Formula	Symmetry	System	Theory	Remark	Activation energy for P-vacancy-mediated diffusion at equilibrium under Mo-rich conditions, referenced to the most stable site [eV]	P-rich equilibrium activation enthalpy of diffusion via V_P, with its most stable site as the zero of energy [eV]
MoP	P-6m2	dissolved Fe, rich limits set by the pure elements or spontaneous vacancies, ignoring other compounds	PBEsol on r2SCAN geometries	the same calculation in r2SCAN missed its lab check; this route is in doubt	4.18	8.75